First-principles data

SG4 run on CdNa2GeSe4 (I-4), point defect Ga_Ge, 1 out of 4 (remark: doubtful: it includes the strain energy of another functional's geometry) finished: substitution energy E_sub = 0.45 eV
HSE run on Hf6PtSe2 (P31m), I substituting for Se, 1 in 12 (remark: doubtful: it includes the strain energy of another functional's geometry) finished: substitution energy E_sub = 2.70 eV
BLYP run on chalcopyrite cadmium germanium arsenide (I-42d), point defect Mg_Ge, 1 out of 8 (remark: doubtful: it includes the strain energy of another functional's geometry) finished: substitution energy E_sub = -0.27 eV
HSE06+D3(BJ) run on tellurium tetraiodide (P-1), point defect Se_Te, 1 out of 6 (remark: doubtful: it includes the strain energy of another functional's geometry) finished: substitution energy E_sub = 0.98 eV
HSE run on Ti-Co-Ni compound Ti2Co3Ni (R-3m), point defect Hf_Ti, 1 out of 8 (remark: doubtful: it includes the strain energy of another functional's geometry) finished: substitution energy E_sub = -10.17 eV
HSE run on NbMoRuC (niobium molybdenum ruthenium carbide) (P-6m2), point defect Ta_Nb, 1 out of 8 finished: substitution energy E_sub = -0.14 eV
MS1 run on SbSeCl, point defect S_Cl in a sheet, 1 out of 12 (remark: doubtful: it includes the strain energy of another functional's geometry) finished: substitution energy E_sub = 1.58 eV
GGA-PBEsol run on PuOsB4 (plutonium osmium boride) (Cmmm), point defect Cu_Os, 1 out of 4 (remark: not the ground state) finished: substitution energy E_sub = 0.94 eV
r²SCAN run on Mg2CdZn2O5 (magnesium cadmium zinc oxide) (Imm2), point defect Cu_Zn (site 1 of 2), 1 out of 10 finished: substitution energy E_sub = 2.53 eV
r²SCAN+D3(BJ) run on 1T-titanium disulfide (P-3m1), vanadium substitutional on Ti, 1 out of 9 finished: substitution energy E_sub = 1.72 eV
PBEsol+D3(BJ) run on GaBP2 (P3m1), Si substituting for B (site 2 of 2), 1 in 8 (remark: doubtful: it includes the strain energy of another functional's geometry) finished: substitution energy E_sub = 0.10 eV
PET-OMat-S (machine-learned potential) run on Ir-Sn compound IrSn (P-3m1), point defect Ni_Sn, 1 out of 18 finished: substitution energy E_sub = 2.45 eV